Pt8Ta [I4/mmm] / TM / volume: 15.2 Å³/atom